ZrHf (space group P-6m2, hexagonal), -1.5% biaxial strain in the (0001) plane by PET-OMAD-S (machine-learned potential) → V/N 22 Å³ per atom
Zn3HgTe4 (space group P3m1, trigonal) by PBE (remark: doubtful: the gap is so narrow that the bands may be inverted) → mh* (harmonic average over directions) 0.106 m_e
hexagonal close-packed lanthanum by AM05 (remark: doubtful) → density of states within about 0.2 eV of the Fermi energy 1.867 states/eV per atom
RbLiTa2O6 (space group R32), at 5 GPa by PBEsol → me* 0.46 m_e
fluorite hafnium oxide by PBE → me* 0.85 m_e
Ir4GeSi3 (space group R3, rhombohedral) by MACE-MPA-0 (machine-learned potential) (remark: without LO-TO splitting) → highest optical phonon frequency at Γ 320 cm^-1
InTe (space group P63/mmc) by PBE+D3(BJ) → lowest zone-center optical phonon frequency (negative if imaginary) 12.84 cm^-1
Pb2ZrTiO6 (PZT 50/50) (space group P4/mmm, tetragonal) by rSCAN (remark: doubtful: it includes the strain energy of another functional's geometry) → E_form -2.6 eV/atom
Pt2SSe3 (space group P2/m, monoclinic), -1.5% uniaxial strain along [010] by optB88-vdW (remark: doubtful: the average over energy may be far from the value at the Fermi level itself, and can even change the other way) → density of states within about 0.4 eV of the Fermi energy 0.223 states/eV per atom
AlGaO3 (space group Cm, monoclinic) by MACE-MPA-0+D3(BJ) (machine-learned potential) → V/N 10 Å³ per atom
InBP2 (space group R3m, rhombohedral) by PET-OMat-S (machine-learned potential) → E_form 0.1 eV/atom
AlGa7Sb8 (space group Pmm2, orthorhombic), -2.4% biaxial strain in the (001) plane, other dimensions held by PBEsol (remark: doubtful) → me* 0.03 m_e